When CsCl-type CoSi in Pm-3m (+1% uniaxial strain along [111]) is calculated with DFT (r2SCAN), the electronic density of states near the Fermi level (within about 0.2 eV) is 0.438 states/eV per atom, the mean Fermi velocity ⟨vF⟩ is 2.847 10⁵ m/s, the spin polarisation in the vicinity of the Fermi level is -59.37 %, the largest on-site spin moment is 0.976 Bohr magnetons, the ΔE vs. the undeformed cell is -0.744 meV/atom and the uniaxial stress (tension positive) is 2.596 GPa. When TiPd7 in P-6m2, no. 187 is calculated with DFT (PBEsol), the electronic density of states near the Fermi level (within about 0.2 eV) is 1.137 states/eV per atom, the VRH shear modulus G is 59.98 GPa, the Hill-averaged Young's modulus is 163.9 GPa, the second-order elastic constant C11 is 293.5 GPa, the second-order elastic constant C12 is 168.8 GPa and the second-order elastic constant C13 is 144.0 GPa. When MnPt2Sb in Fm-3m, no. 225 is calculated with DFT-LDA, the electronic density of states near the Fermi level (within about 0.2 eV) is 0.601 states/eV per atom, the mean Fermi velocity ⟨vF⟩ is 5.459 10⁵ m/s, the spin polarisation in the vicinity of the Fermi level is -14.19 % and the largest on-site spin moment is 3.779 Bohr magnetons. When PuGa in I4/mmm (+2.25% uniaxial strain along [110]) is calculated with PBEsol+SOC, the electronic density of states near the Fermi level (within about 0.2 eV) is 2.205 states/eV per atom, the largest on-site spin moment is 4.825 Bohr magnetons and the largest magnitude of the atomic orbital moment μL is 2.068 Bohr magnetons. We ran DFT (PBEsol) on Mo2CrN in P6_3/mmc, no. 194 and found that its electronic density of states near the Fermi level (within about 0.2 eV) is 1.067 states/eV per atom, its spin polarisation in the vicinity of the Fermi level is -12.23 % and its largest on-site spin moment is 1.000 Bohr magnetons. When Hf2CoSi2 in C2/m, no. 12 is calculated with DFT-LDA, the electronic density of states near the Fermi level (within about 0.2 eV) is 0.649 states/eV per atom. We ran LDA (VWN) on V2W2Mo3 in C2/m, no. 12 and found that its electronic density of states near the Fermi level (within about 0.2 eV) is 0.517 states/eV per atom. When iron thioindate in I-4, no. 82 (-1.5% biaxial strain in the (110) plane, other dimensions held) is calculated with DFT (PBEsol), the electronic density of states near the Fermi level (within about 0.2 eV) is 0.518 states/eV per atom, the spin polarisation in the vicinity of the Fermi level is -99.97 %, the largest on-site spin moment is 3.157 Bohr magnetons, the ΔE vs. the undeformed cell is 2.883 meV/atom and the average of the two in-plane principal stresses (tension taken as positive) is -1.274 GPa. When TaCu in Pm-3m, no. 221 is calculated with MS2, the electronic density of states near the Fermi level (within about 0.2 eV) is 0.430 states/eV per atom. We ran r²SCAN+SOC on TaW3Cu2 in Cmmm, no. 65 (-1.5% uniaxial strain along [010]) and found that its electronic density of states near the Fermi level (within about 0.2 eV) is 0.655 states/eV per atom. We ran BLYP on Rb2AgRuF6 in Fm-3m, no. 225 and found that its electronic density of states near the Fermi level (within about 0.2 eV) is 0.832 states/eV per atom, its spin polarisation in the vicinity of the Fermi level is -99.99 % and its largest on-site spin moment is 0.797 Bohr magnetons. We ran optB88-vdW on ω-titanium (+1% uniaxial strain along [0001]) (remark: doubtful: the average over energy may be far from the value at the Fermi level itself, and can even change the other way) and found that its electronic density of states near the Fermi level (within about 0.2 eV) is 1.072 states/eV per atom. When PbCuPt2O6 in Cmmm is calculated with DFT-LDA (remark: doubtful: the average over energy may be far from the value at the Fermi level itself, and can even change the other way), the electronic density of states near the Fermi level (within about 0.2 eV) is 0.619 states/eV per atom. When Sr4Rh3P in Pmm2, no. 25 is calculated with DFT-LDA, the electronic density of states near the Fermi level (within about 0.2 eV) is 0.715 states/eV per atom. When ordered Mg1.5Hg0.5Au in P4/mmm, no. 123 is calculated with DFT (r2SCAN), the electronic density of states near the Fermi level (within about 0.2 eV) is 0.264 states/eV per atom. When trinickel phosphide in P6_322, no. 182 is calculated with vdW-DF3-opt2, the electronic density of states near the Fermi level (within about 0.2 eV) is 0.423 states/eV per atom. When SrCrFeP2 in I-4m2 is calculated with hybrid DFT (HSE06), the electronic density of states near the Fermi level (within about 0.2 eV) is 0.291 states/eV per atom, the spin polarisation in the vicinity of the Fermi level is -13.06 % and the largest on-site spin moment is 2.753 Bohr magnetons. When Fe6Ga2N in P4/mmm, no. 123 (+0.8% biaxial strain in the (001) plane) is calculated with DFT (PBEsol), the electronic density of states near the Fermi level (within about 0.2 eV) is 0.785 states/eV per atom, the spin polarisation in the vicinity of the Fermi level is -37.67 %, the largest on-site spin moment is 2.231 Bohr magnetons, the ΔE vs. the undeformed cell is 1.136 meV/atom and the average of the two in-plane principal stresses (tension taken as positive) is 1.861 GPa. We ran DFT-LDA on LiZrNiIn in P4/nmm, no. 129 and found that its electronic density of states near the Fermi level (within about 0.2 eV) is 0.514 states/eV per atom. When W3Ir in Pm-3n is calculated with hybrid DFT (HSE06), the electronic density of states near the Fermi level (within about 0.2 eV) is 0.616 states/eV per atom. When indium(III) nitride in P-6m2, no. 187 is calculated with DFT-LDA, the electronic density of states near the Fermi level (within about 0.2 eV) is 0.179 states/eV per atom and the mean Fermi velocity ⟨vF⟩ is 3.951 10⁵ m/s. When LaZrC2 in R-3m, no. 166 (on the lattice of LaZrN2) is calculated with DFT (PBEsol), the electronic density of states near the Fermi level (within about 0.2 eV) is 0.809 states/eV per atom and the mean Fermi velocity ⟨vF⟩ is 3.419 10⁵ m/s. When B2 rhodium aluminide in Pm-3m, no. 221 (-1.5% biaxial strain in the (001) plane) is calculated with hybrid DFT (HSE06), the electronic density of states near the Fermi level (within about 0.2 eV) is 0.195 states/eV per atom and the mean Fermi velocity ⟨vF⟩ is 8.251 10⁵ m/s. We ran WC on Ti2CoPd2Si4 in P-3m1 and found that its electronic density of states near the Fermi level (within about 0.2 eV) is 0.591 states/eV per atom. We ran hybrid DFT (HSE06) on AuCu3-type UPb3 in Pm-3m, no. 221 (remark: not the ground state; doubtful: the cell isn't fully relaxed) and found that its electronic density of states near the Fermi level (within about 0.2 eV) is 1.230 states/eV per atom, its spin polarisation in the vicinity of the Fermi level is 56.34 %, its VRH shear modulus G is 17.43 GPa, its Hill-averaged Young's modulus is 47.77 GPa, its second-order elastic constant C11 is 79.64 GPa and its second-order elastic constant C12 is 52.19 GPa. When Ti4FeAl5 in P4/mmm, no. 123 is calculated with DFT (PBEsol), the electronic density of states near the Fermi level (within about 0.2 eV) is 0.922 states/eV per atom. We ran DFT (r2SCAN) on Ca4AgSnN2 in Amm2 and found that its electronic density of states near the Fermi level (within about 0.2 eV) is 0.242 states/eV per atom. When trinickel carbide in P6_322, no. 182 (+0.75% biaxial strain in the (10-10) plane) is calculated with DFT (r2SCAN), the electronic density of states near the Fermi level (within about 0.2 eV) is 0.618 states/eV per atom, the ΔE vs. the undeformed cell is 1.002 meV/atom and the average of the two in-plane principal stresses (tension taken as positive) is 2.132 GPa. We ran DFT-LDA on PuNTe in P4/nmm (+3% biaxial strain in the (001) plane, other dimensions held) and found that its electronic density of states near the Fermi level (within about 0.2 eV) is 2.027 states/eV per atom, its spin polarisation in the vicinity of the Fermi level is 74.27 % and its largest on-site spin moment is 3.438 Bohr magnetons. When V4Mo3Ru2 in P-3m1, no. 164 (at 2 GPa) is calculated with DFT (PBEsol), the electronic density of states near the Fermi level (within about 0.2 eV) is 0.700 states/eV per atom. When PdNi5 in P-62m, no. 189 is calculated with DFT-LDA, the electronic density of states near the Fermi level (within about 0.2 eV) is 1.977 states/eV per atom, the spin polarisation in the vicinity of the Fermi level is -83.67 % and the largest on-site spin moment is 0.668 Bohr magnetons. When MgZrPd2 in Cmmm, no. 65 is calculated with revTPSS, the electronic density of states near the Fermi level (within about 0.2 eV) is 0.655 states/eV per atom.